{"compound": "ordered AuGaSe₀.₅Te₁.₅", "space_group": "C2", "method": "PBEsol", "shear modulus (VRH average) [GPa]": 19.97, "Hill Young's modulus E_H [GPa]": 53.65, "Poisson's ratio from the Hill-averaged bulk and shear moduli": 0.343, "aggregate compressional wave velocity V_P [km/s]": 3.375, "polycrystalline shear wave velocity [km/s]": 1.649, "Debye characteristic temperature from elastic data [K]": 181.3}
{"compound": "KLiPtF₆", "space_group": "P312", "method": "SevenNet-0 (machine-learned potential)", "shear modulus (VRH average) [GPa]": 12.12, "Hill Young's modulus E_H [GPa]": 31.74, "c11 [GPa]": 47.68, "c12 [GPa]": 24.52, "c13 [GPa]": 17.99, "c33 [GPa]": 37.52}
{"compound": "Cs5H4F", "space_group": "R-3m", "method": "SevenNet-l3i5 (machine-learned potential)", "shear modulus (VRH average) [GPa]": 1.70, "Hill Young's modulus E_H [GPa]": 4.76, "c11 [GPa]": 10.33, "c12 [GPa]": 8.56, "c13 [GPa]": 5.76, "c33 [GPa]": 12.54}
{"compound": "Cs₂GeClBr₅", "space_group": "I4mm", "method": "PBEsol", "shear modulus (VRH average) [GPa]": 6.12, "Hill Young's modulus E_H [GPa]": 15.48, "c11 [GPa]": 20.01, "c12 [GPa]": 4.58, "c13 [GPa]": 8.03}
{"compound": "MnCu₂Ga", "space_group": "P4/mmm", "method": "SevenNet-0 (machine-learned potential)", "remark": "not the ground state", "shear modulus (VRH average) [GPa]": 36.19, "Hill Young's modulus E_H [GPa]": 97.02, "c11 [GPa]": 135.7, "c12 [GPa]": 90.62, "c13 [GPa]": 82.80, "c33 [GPa]": 130.0}
{"compound": "TeSeO6", "space_group": "R32", "system": "2 + 2 superlattice", "method": "PET-MAD-S 1.6 (machine-learned potential)", "shear modulus (VRH average) [GPa]": 128.9, "Hill Young's modulus E_H [GPa]": 291.8, "Poisson's ratio from the Hill-averaged bulk and shear moduli": 0.132, "aggregate compressional wave velocity V_P [km/s]": 7.109, "polycrystalline shear wave velocity [km/s]": 4.630, "Debye characteristic temperature from elastic data [K]": 691.4}
{"compound": "MgHgZn2Se4", "space_group": "P3m1", "method": "PET-OMat-S (machine-learned potential)", "shear modulus (VRH average) [GPa]": 19.04, "Hill Young's modulus E_H [GPa]": 50.44, "c11 [GPa]": 72.27, "c12 [GPa]": 35.58, "c13 [GPa]": 31.49, "c33 [GPa]": 91.21}
{"compound": "LaRh2Si2N", "space_group": "I4/mmm", "method": "PET-OMAD-S (machine-learned potential)", "shear modulus (VRH average) [GPa]": 70.67, "Hill Young's modulus E_H [GPa]": 186.4, "c11 [GPa]": 232.9, "c12 [GPa]": 134.9, "c13 [GPa]": 120.6, "c33 [GPa]": 342.9}
{"compound": "Cs₂NaNbSe₄", "space_group": "I-42m", "method": "SevenNet-0 (machine-learned potential)", "shear modulus (VRH average) [GPa]": 5.39, "Hill Young's modulus E_H [GPa]": 14.40, "c11 [GPa]": 27.20, "c12 [GPa]": 8.80, "c13 [GPa]": 7.04, "c33 [GPa]": 30.42}
{"compound": "Ta₂MoC₂Si", "space_group": "I4mm", "method": "MACE-MPA-0 (machine-learned potential)", "shear modulus (VRH average) [GPa]": 83.62, "Hill Young's modulus E_H [GPa]": 224.5, "c11 [GPa]": 412.7, "c12 [GPa]": 232.4, "c13 [GPa]": 137.8, "c33 [GPa]": 337.2}
{"compound": "Hg3STeSe", "space_group": "Cc", "method": "PBEsol", "shear modulus (VRH average) [GPa]": 14.34, "Hill Young's modulus E_H [GPa]": 39.28, "Γ-point frequency of the computational cell's topmost phonon branch [cm^-1]": 250.9, "alloy formation enthalpy from the Cc parent compounds Hg₃SSe₂ and Hg₃STe₂ [meV atom⁻¹]": 2.704, "Poisson's ratio from the Hill-averaged bulk and shear moduli": 0.369, "aggregate compressional wave velocity V_P [km/s]": 2.954}
{"compound": "Pd₂AgSn₂", "space_group": "P-3m1", "method": "PET-OMat-S (machine-learned potential)", "shear modulus (VRH average) [GPa]": 23.89, "Hill Young's modulus E_H [GPa]": 65.96, "c11 [GPa]": 116.6, "c12 [GPa]": 81.46, "c13 [GPa]": 66.51, "c33 [GPa]": 174.0}
{"compound": "InAl₂NAs₂", "space_group": "I-4m2", "method": "SevenNet-0 (machine-learned potential)", "shear modulus (VRH average) [GPa]": 13.95, "Hill Young's modulus E_H [GPa]": 39.62, "c11 [GPa]": 122.3, "c12 [GPa]": 78.31, "c13 [GPa]": 71.18, "c33 [GPa]": 82.48}
{"compound": "MgCd2Hg2O5", "space_group": "P1", "method": "MACE-MPA-0 (machine-learned potential)", "shear modulus (VRH average) [GPa]": 18.84, "Hill Young's modulus E_H [GPa]": 52.91, "Γ-point frequency of the computational cell's topmost phonon branch [cm^-1]": 474.2, "Poisson's ratio from the Hill-averaged bulk and shear moduli": 0.405, "aggregate compressional wave velocity V_P [km/s]": 3.998, "polycrystalline shear wave velocity [km/s]": 1.600}
{"compound": "Ca₂NBr", "space_group": "R3m", "method": "PET-OMat-S (machine-learned potential)", "shear modulus (VRH average) [GPa]": 29.13, "Hill Young's modulus E_H [GPa]": 73.91, "c11 [GPa]": 113.8, "c12 [GPa]": 34.26, "c13 [GPa]": 18.84, "c33 [GPa]": 109.4}
{"compound": "MgNiTh₂N₄", "space_group": "Pmm2", "method": "HSE06", "shear modulus (VRH average) [GPa]": 34.57, "Hill Young's modulus E_H [GPa]": 94.36, "Poisson's ratio from the Hill-averaged bulk and shear moduli": 0.365, "aggregate compressional wave velocity V_P [km/s]": 4.397, "polycrystalline shear wave velocity [km/s]": 2.029, "Debye characteristic temperature from elastic data [K]": 276.5}
{"compound": "ordered Cd₀.₂₅Hg₀.₅Zn₀.₂₅Te", "space_group": "Cm", "method": "PBEsol", "shear modulus (VRH average) [GPa]": 15.76, "Hill Young's modulus E_H [GPa]": 42.16, "Poisson's ratio from the Hill-averaged bulk and shear moduli": 0.338, "aggregate compressional wave velocity V_P [km/s]": 3.047, "polycrystalline shear wave velocity [km/s]": 1.508, "Debye characteristic temperature from elastic data [K]": 157.7}
{"compound": "LaIn2AuO6", "space_group": "P-1", "method": "MACE-MPA-0 (machine-learned potential)", "shear modulus (VRH average) [GPa]": 46.69, "Hill Young's modulus E_H [GPa]": 123.5, "Poisson's ratio from the Hill-averaged bulk and shear moduli": 0.323, "aggregate compressional wave velocity V_P [km/s]": 4.827, "polycrystalline shear wave velocity [km/s]": 2.469, "Debye characteristic temperature from elastic data [K]": 338.9}
{"compound": "ScZrInGa", "space_group": "P4mm", "method": "SevenNet-l3i5 (machine-learned potential)", "remark": "doubtful: it relaxed to a cell whose proportions differ from the given one's by over 8%", "shear modulus (VRH average) [GPa]": 22.36, "Hill Young's modulus E_H [GPa]": 61.59, "c11 [GPa]": 114.5, "c12 [GPa]": 69.92, "c13 [GPa]": 73.18, "c33 [GPa]": 94.16}
{"compound": "ordered Zr₀.₅Hf₀.₅GeSb", "space_group": "P4mm", "method": "PET-MAD-S 1.6 (machine-learned potential)", "shear modulus (VRH average) [GPa]": 74.41, "Hill Young's modulus E_H [GPa]": 175.2, "c11 [GPa]": 152.7, "c12 [GPa]": 62.20, "c13 [GPa]": 45.29, "c33 [GPa]": 206.8}
{"compound": "MgCdZn₄O₆", "space_group": "P3m1", "method": "PET-OMAD-S (machine-learned potential)", "shear modulus (VRH average) [GPa]": 33.91, "Hill Young's modulus E_H [GPa]": 93.55, "c11 [GPa]": 175.9, "c12 [GPa]": 108.0, "c13 [GPa]": 99.39, "c33 [GPa]": 201.0}
{"compound": "Y₂NBi", "space_group": "P4/nmm", "method": "MACE-MPA-0 (machine-learned potential)", "shear modulus (VRH average) [GPa]": 32.45, "Hill Young's modulus E_H [GPa]": 85.44, "c11 [GPa]": 126.0, "c12 [GPa]": 103.7, "c13 [GPa]": 27.03, "c33 [GPa]": 140.7}
{"compound": "CsNa₂ScCl₆", "space_group": "R3", "method": "PET-OMAD-S (machine-learned potential)", "shear modulus (VRH average) [GPa]": 7.74, "Hill Young's modulus E_H [GPa]": 20.00, "c11 [GPa]": 25.06, "c12 [GPa]": 10.66, "c13 [GPa]": 10.28, "c33 [GPa]": 31.89}
{"compound": "Ta₅Mo", "space_group": "Cmmm", "method": "MACE-MPA-0 (machine-learned potential)", "shear modulus (VRH average) [GPa]": 45.98, "Hill Young's modulus E_H [GPa]": 129.0, "Γ-point frequency of the computational cell's topmost phonon branch [cm^-1]": 170.7, "Poisson's ratio from the Hill-averaged bulk and shear moduli": 0.403, "aggregate compressional wave velocity V_P [km/s]": 4.253, "polycrystalline shear wave velocity [km/s]": 1.716}